compound  system  method  remark  result
nitrogen on the oxygen site near the interface of a-HfO2 on a-InGa3Zn2O8  layer: amorphous InGa3Zn2O8, distance from interface 1: 2.3 Å, bonded atoms: 2 Ga + 1 In  HISS  one site in one model; the glass itself may hold the carrier; includes a wider rearrangement of the stack; not converged with the cell's size; its depth differs with its charge; the same calculation in HSE06 missed its lab check  thermodynamic transition level ε(+4/+1) relative to the valence band maximum of amorphous InGa3Zn2O8 2.85 eV
nitrogen on the oxygen site near the interface of a-Al2O3 on a-InGa3Zn2O8  d_int = 6.3 Å (in a-InGa3Zn2O8, from interface #1)  TASK  one site in one model; a metastable level in HSE06; includes a wider rearrangement of the stack; its depth differs with its charge; the same calculation in HSE06 missed its lab check  thermodynamic transition level ε(+2/+1) relative to the valence band maximum of amorphous InGa3Zn2O8 1.44 eV